Formula & Case & Functional & Remark & Result \\
\hline
SiH$_3$SiH(a) → SiH$_3$(a) + SiH(a) at the Si-terminated CoSi$_2$(111) surface & - & harmonic transition-state theory on RPBE//rev-vdW-DF2 & an earlier saddle may be higher & log10 of the rate constant of the forward reaction in s⁻¹ at 200 °C 5.7; log10 of the rate constant of the forward reaction in s⁻¹ at 300 °C 6.8; log10 of the rate constant of the forward reaction in s⁻¹ at 400 °C 7.6; log10 of the reverse reaction rate per site in s⁻¹ at unit coverages and 300 °C 1.8 \\
the reaction CH* → C* + H* on Si-terminated tetragonal WSi2(112) & - & harmonic transition-state theory on r2SCAN+rVV10//rev-vdW-DF2 & the same calculation in rev-vdW-DF2 missed its lab check on barriers; the surface itself rearranges & log10 of the rate constant of the forward reaction in s⁻¹ at 200 °C -7.0; log10 of the rate constant of the forward reaction in s⁻¹ at 300 °C -3.5; log10 of the rate constant of the forward reaction in s⁻¹ at 400 °C -1.0; log10 of the reverse reaction rate per site in s⁻¹ at unit coverages and 300 °C 3.4 \\
reaction Mo(N(CH3)2)4* → Mo(CH3NCH2)(N(CH3)2)3* + H* on Mo(110) precovered with 3.4 C2H5 per nm² & cell cross-section 1.75 nm^2 & harmonic transition-state theory on optB88-vdW//rev-vdW-DF2 & the same calculation in rev-vdW-DF2 missed its lab check on clean surfaces' barriers; may be too fast, as any rise to the separated fragments isn't counted & log10 of the rate constant of the forward reaction in s⁻¹ at 200 °C 8.2; log10 of the rate constant of the forward reaction in s⁻¹ at 300 °C 9.1; log10 of the rate constant of the forward reaction in s⁻¹ at 400 °C 9.6; log10 of the unblocked reaction probability per gas-surface encounter at 300 °C (no blocking by the layer) 0.0 \\
the reaction CHCHCHC(CH)CHC* + O* → CCHCHC(CH)CHC* + OH* on Rh(111) & - & harmonic transition-state theory on optB88-vdW//rev-vdW-DF2 & the same calculation in rev-vdW-DF2 missed its lab check on barriers & log10 k$_{fwd}$ (s⁻¹ per site, unit coverages) at 200 °C -1.4; log10 k$_{fwd}$ (s⁻¹ per site, unit coverages) at 300 °C 1.2; log10 k$_{fwd}$ (s⁻¹ per site, unit coverages) at 400 °C 3.0; log10 of the reverse reaction rate per site in s⁻¹ at unit coverages and 300 °C 2.3 \\
SiHCl$_2$(ads) → SiHCl(ads) + Cl(ads) on Si-terminated NiSi$_2$(111) & - & harmonic transition-state theory on optB88-vdW//rev-vdW-DF2 & the same calculation in rev-vdW-DF2 missed its lab check on barriers & log10 of the rate constant of the forward reaction in s⁻¹ at 200 °C 4.0; log10 of the rate constant of the forward reaction in s⁻¹ at 300 °C 5.5; log10 of the rate constant of the forward reaction in s⁻¹ at 400 °C 6.5; log10 of the reverse reaction rate per site in s⁻¹ at unit coverages and 300 °C 5.0 \\
CHC(O)O* → CO$_2$* + CH* on Ir(111) & - & harmonic transition-state theory on r2SCAN+rVV10//rev-vdW-DF2 & the same calculation in rev-vdW-DF2 missed its lab check on barriers & log10 of the rate constant of the forward reaction in s⁻¹ at 200 °C 7.8; log10 of the rate constant of the forward reaction in s⁻¹ at 300 °C 8.8; log10 of the rate constant of the forward reaction in s⁻¹ at 400 °C 9.6; log10 of the reverse reaction rate per site in s⁻¹ at unit coverages and 300 °C 0.0 \\
decomposition of adsorbed CH$_3$NH to adsorbed CH$_3$ and adsorbed NH on Si/Ti-terminated Ti$_5$Si$_3$(0001) & - & harmonic transition-state theory on r2SCAN+rVV10//rev-vdW-DF2 & the same calculation in rev-vdW-DF2 missed its lab check on barriers; run without spin, with rev-vdW-DF2's change with spin added; the program warned about an electronic state & log10 of the rate constant of the forward reaction in s⁻¹ at 200 °C 4.7; log10 of the rate constant of the forward reaction in s⁻¹ at 300 °C 6.2; log10 of the rate constant of the forward reaction in s⁻¹ at 400 °C 7.3; log10 of the reverse reaction rate per site in s⁻¹ at unit coverages and 300 °C -13.4 \\
the reaction CH3CH(CH3)O* → CH3CHCH3* + O* on Si-terminated C54-TiSi2(111) & - & harmonic transition-state theory on optB88-vdW//rev-vdW-DF2 & the same calculation in rev-vdW-DF2 missed its lab check on barriers & log10 of the rate constant of the forward reaction in s⁻¹ at 200 °C 4.3; log10 of the rate constant of the forward reaction in s⁻¹ at 300 °C 5.9; log10 of the rate constant of the forward reaction in s⁻¹ at 400 °C 7.1; log10 of the reverse reaction rate per site in s⁻¹ at unit coverages and 300 °C -0.3 \\